crystal & symmetry & system & theory & remark & theoretical E$_g$ [eV] \\
\hline
MoRu$_2$Ni & P4/mmm & - & HSE12s & - & 0.00 \\
RbTlCuAuI$_4$ & C2 & +1% uniaxial strain along [100] & rev-vdW-DF2 & - & 1.96 \\
BaTi$_2$Ir$_2$ & I4/mmm & - & HSE06 & - & 0.00 \\
ordered Rb$_{0.5}$K$_{0.5}$AsF$_4$ & C2 & - & LDA & - & 4.63 \\
Mg$_2$ZnO$_3$ & P$\bar{6}$m2 & +2% biaxial strain in the (0001) plane & evGW@r2SCAN & - & 4.75 \\
Li$_3$InAg$_2$At$_6$ & P31m & - & DD-RSH-CAM & - & 3.60 \\
ordered Mg$_{0.5}$Zn$_{0.5}$Cl$_2$ & I$\bar{4}$ & - & HSE06 & - & 6.27 \\
Au$_2$ZnSiS$_4$ & Pmn2$_1$ & - & WC & - & 1.37 \\
RaNiBr$_6$ & R$\bar{3}$m & - & HSE06 & doubtful & 0.71 \\
Rh$_5$Pt & P4/mmm & - & TPSS & - & 0.00 \\
Mg$_3$BeH$_4$F$_4$ & C2 & - & HSE06 & - & 6.71 \\
Pt2BrCl5I2 & Cm & - & TASK & - & 0.62 \\